optB88-vdW//rev-vdW-DF2 gives SiI₂N(CH₃)₂* → SiIN(CH₃)₂* + I* on the Si-terminated tetragonal MoSi₂(112) surface (remark: the same calculation in rev-vdW-DF2 missed its lab check; the saddle has no imaginary mode on a rigid slab) a barrier height from the adsorbed reactant to the transition state of 0.03 eV.